GW (G0W0 from PBE) run on ordered Hf₀.₅Zr₀.₅O₂ (Pc), +2% (100) biaxial strain finished: theoretical direct band gap = 5.474 eV